Computed values

Task: estimate the r2SCAN result for S solute atom at the [001] symmetric tilt Σ5 (310) grain boundary in face-centred cubic Au (areal solute density 1/0.54 nm⁻²) (remark: this method missed its lab check).
Answer: segregation energy at the most stable site, relative to a substitutional site in bulk Au (negative = favorable segregation) -0.81 eV